1. bare Mo(110) versus bare amorphous Al2O3, initial uptake of MoF6 with no inhibitor, precursor at 10 Pa: transition-state theory on r2SCAN+rVV10 (no better than guessing on published processes) (remark: this method missed its lab check on sticking probabilities; first steps on ideal surfaces, not a film's selectivity; one patch of a glass that a learned potential made; this approach missed its lab check on selectivity; uptake on Mo(110) may be too high; uptake on bare Al2O3 may be too high) log10 of the uptake rate on Mo(110) over that on bare Al2O3 (250 °C) 0.0, log10 of the uptake rate on Mo(110) over that on bare Al2O3 (400 °C) 0.0, log10 of the uptake rate on Mo(110) over that on bare Al2O3 (550 °C) 0.0